Calculated properties

CaAuAl in #129 by DFT (r2SCAN) => formation energy -0.71 eV/atom
Rb₄KNaAs₂ in #187 by DFT (r2SCAN) => formation energy -0.44 eV/atom
MnPdTe₂ in #160 by DFT (LDA) (remark: doubtful: it includes the strain energy of another functional's geometry) => formation energy 0.02 eV/atom
Al₂SnI₄Br₂ in #1 by SOGGA11 (remark: doubtful: it includes the strain energy of another functional's geometry) => formation energy -0.63 eV/atom
MgScS2 in R-3m by mBEEF (remark: doubtful: it includes the strain energy of another functional's geometry) => formation energy -1.71 eV/atom
NiCuSn₂ in #164 by DFT (PBEsol) => formation energy -0.19 eV/atom
Mo₄Se₂STe₅ in #8 by DFT (LDA) (remark: doubtful: it includes the strain energy of another functional's geometry) => formation energy -0.47 eV/atom
InNbO₃ in #148 by hybrid DFT (HSE06) (remark: doubtful: it includes the strain energy of another functional's geometry) => formation energy -2.15 eV/atom